Mo1 O6 Rh2 (space group P4_2/mnm) / r²SCAN+U / formation energy per atom -1.43 eV per atom
C1 N2 Na2 (space group C2/m) / r2SCAN / formation energy per atom -0.59 eV per atom
C3 Mo1 V2 (space group P-6m2) / r2SCAN / formation energy per atom -0.32 eV per atom
Zn(NH2)Cl (space group Pna21) / r2SCAN / formation energy per atom -0.73 eV per atom
N6 Ti1 Zn3 Zr2 (space group P31m) / r²SCANh / formation energy per atom -1.11 eV per atom
Nb1 O4 Rh1 (space group I4_1md) / r2SCAN / formation energy per atom -2.08 eV per atom
Pb4NiS4 (space group P-43m) / r2SCAN / formation energy per atom -0.48 eV per atom
LaHfO2N (space group Pnma) / r2SCAN / formation energy per atom -3.10 eV per atom